crystal; space group; system; method; remark; result
amorphous phase of In-Ga-Zn-O with 4:2:3 cation stoichiometry; -; "In atom (bonded to 5 O; 3.97 Å from the defect) at an O vacancy holding one H (charge -1; as H on metal; the missing O was bonded to 3 In; nearest metals In at 1.7 Å, In at 2.1 Å, In at 2.3 Å, Ga at 3.0 Å and Zn at 3.1 Å)"; LAK on r2SCAN geometries; "such values missed their lab check, which had only other elements; a learned potential made the glass; it may ionize in a larger cell; metals trap two of the electrons, and in HSE06 such forms are almost never as stable as charge +1"; quadrupole coupling C_Q of ¹¹⁵In -260 MHz
Cu; Fm-3m, no. 225; Al_Cu–Ru_Cu defect pair, cell with 108 lattice sites, actual separation 2.52 Å, nominal site separation 2.53 Å, 4 mutual host neighbours; PBEsol on rescaled r2SCAN geometries; the same calculation in r2SCAN missed its lab check on indium's pairs in Cu and Ag; binding energy (positive if they attract) 0.246 eV